DFT results

When Ni4BeB4 (P-4m2) is calculated with a learned potential, quasi-harmonic to first order, on a structure that the potential relaxed and DFT didn't, the thermal expansion along c at 300 K by a learned potential is 15.1 10⁻⁶/K.

When Ca$_{4}$Pt$_{7}$Ge$_{6}$ (calcium platinum germanide) (Im$\bar{3}$m) is calculated with a learned potential, quasi-harmonic to first order, on a structure that the potential relaxed and DFT didn't, the thermal expansion along c at 300 K by a learned potential is 12.1 10⁻⁶/K.

We ran a learned potential, quasi-harmonic to first order, on a structure that the potential relaxed and DFT didn't on BaCu$_{4}$Sb$_{12}$ (barium copper antimonide) (Im$\bar{3}$) and found that its thermal expansion along c at 300 K by a learned potential is 13.9 10⁻⁶/K.

When the Lu-Y-Tc compound LuY$_{2}$Tc (Pnma) is calculated with a learned potential, quasi-harmonic to first order, on a structure that the potential relaxed and DFT didn't, the thermal expansion along c at 300 K by a learned potential is -3.0 10⁻⁶/K.

We ran a learned potential, quasi-harmonic to first order, on a structure that the potential relaxed and DFT didn't on NiCu3P2 (Pn-3m) and found that its thermal expansion along c at 300 K by a learned potential is 14.7 10⁻⁶/K.

When Rh$_{5}$Zn$_{2}$SiB$_{2}$ (P4/mbm) is calculated with a learned potential, quasi-harmonic to first order, on a structure that the potential relaxed and DFT didn't, the thermal expansion along c at 300 K by a learned potential is 8.8 10⁻⁶/K.

When Ir$_{5}$Zn$_{2}$AlB$_{2}$ (iridium zinc aluminum boride) (P4/mbm) is calculated with a learned potential, quasi-harmonic to first order, on a structure that the potential relaxed and DFT didn't, the thermal expansion along c at 300 K by a learned potential is 6.8 10⁻⁶/K.

We ran PET-MAD, quasi-harmonic to first order, on a structure that the potential relaxed and DFT didn't on the Hf-Zr-Ir-Al compound Hf$_{3}$Zr$_{3}$IrAl$_{2}$ (P$\bar{6}$2m) and found that its thermal expansion along c at 300 K by a learned potential is 14.9 10⁻⁶/K.